NiPd5As (P4/mmm) by r²SCAN + spin-orbit coupling => magnetic anisotropy constant 0.071 MJ/m³, magnetic anisotropy energy 0.047 meV per magnetic atom
AlVO4 (P-1), electrons by r²SCAN + spin-orbit coupling (remark: The electrons are so heavy that they may hop rather than move in bands, which the calculation assumes) => highest power factor over relaxation time (300 K) 3.5 ×10¹⁰ W/(m K² s), highest power factor over relaxation time (600 K) 3.9 ×10¹⁰ W/(m K² s), highest power factor over relaxation time (900 K) 3.8 ×10¹⁰ W/(m K² s)
CaGe2/F-terminated diamond(111) contact by r²SCAN with HSE06 band edges (remark: this method failed its lab check) => electron barrier 2.66 eV, hole barrier 2.64 eV
YSc3Ir4 (P4/mmm), 193Ir Mössbauer spectrum by DFT (r2SCAN) => quadrupole splitting (Ir) 1.30 mm/s, field gradient Vzz (Ir) 7.99 ×10²¹ V/m², field gradient's asymmetry (Ir) 0.60
Ti5CoAs2 (I4/mcm) by r²SCAN + spin-orbit coupling => orbital moments (spins along c, Co) 0.031 μB
CoIr (Pmmn) by DFT (r2SCAN) => quadrupole coupling size (Ir) 24.3 MHz, highest NQR line (Ir) 13.0 MHz
CoIrSi (Pnma) by DFT (r2SCAN) => quadrupole coupling size (Ir) 163 MHz, highest NQR line (Ir) 84.3 MHz
Mg3Ag3Au2 (Pmmm) by DFT (r2SCAN) => field gradient Vzz (Au) -5.83 ×10²¹ V/m², field gradient's asymmetry (Au) 0.43, quadrupole coupling size (Au) 77.1 MHz, highest NQR line (Au) 39.7 MHz